[our DFT code (PBE, 216 sites) and PyCCE] OV⁰ in 3C-SiC at (−1, −1, 0)% strain, 1.13% ¹³C and 0.5% ²⁹Si: number of nuclear memory qubits per defect = 0.195, inhomogeneous dephasing time T_2* = 4.38 µs, T_2^Hahn = 2.74 ms
[VASP (PBE) and PyCCE] NV⁻ in diamond at (+1.5, −0.5, 0)% strain, 0.8% ¹³C: number of nuclear memory qubits per defect = 0.238, inhomogeneous dephasing time T_2* = 3.05 µs, T_2^Hahn = 1.23 ms